Computed values

Q: What does r2SCAN+rVV10 give for interstitial As in 2H-MoSe2 in P63/mmc?
A: The closest arsenic–selenium distance, charge state +2 is 2.58 Å and the closest arsenic–selenium distance, charge state -1 is 2.17 Å.